Within DFT-r2SCAN, Li at an interstitial site in monoclinic HfO2 (total spin moment of 0 μB in the +1 charge state and 1 μB in the 0 charge state) (remark: one charge is never the lowest (negative U); from an extrapolated curve; such values missed their lab check) is found to have a reorganisation energy λ for q = 0, starting at the q = +1 equilibrium geometry of 0.66 eV and a HR factor, q = 0, starting at the q = +1 geometry of 19.
Within DFT-r2SCAN, As on O's site in alpha-quartz SiO2 (P3221) (net spin 1 μB at charge 0 and 0 μB at charge -1) (remark: a lower state was found; such values missed their lab check) is found to have a reorganisation energy λ for q = 0, starting at the q = -1 equilibrium geometry of 0.95 eV, a HR factor, q = 0, starting at the q = -1 geometry of 18, an effective phonon energy ħΩ in charge state 0, along the 0/-1 configuration coordinate of 39 meV, a reorganisation energy λ for q = -1, starting at the q = 0 equilibrium geometry of 0.95 eV, a HR factor, q = -1, starting at the q = 0 geometry of 18 and an effective phonon energy ħΩ in charge state -1, along the 0/-1 configuration coordinate of 40 meV.